SCAN run on HfTi2SiO8 (C2/m) (remark: doubtful: it includes the strain energy of another functional's geometry) finished: E_f = -3.4 eV atom⁻¹
r2SCAN run on stannite CdCu2GeSe4, -1.2% (001) biaxial strain finished: computed band-gap energy = 0.2 eV; vs measured: unstrained CdCu2GeSe4 (α, stannite type, I-42m): band gap = 1.2 eV
EAM (force field) run on D022 TiAl3 (I4/mmm), +3% biaxial strain in the (001) plane (remark: doubtful: it relaxed to a cell whose proportions differ from the given one's by over 8%) finished: average volume per atom = 17 Å³/atom
PBE run on tetragonal O3PbTi (P4mm, No. 99) (remark: doubtful: it relaxed to a cell whose proportions differ from the given one's by over 8%) finished: electron band mass = 1.03 m₀